Computed values

Within hybrid DFT (HSE06), ordered PbHf$_{0.5}$Ti$_{0.5}$O$_3$ in P4mm, #99 is found to have a calculated E$_{gap}$ of 3.74 eV.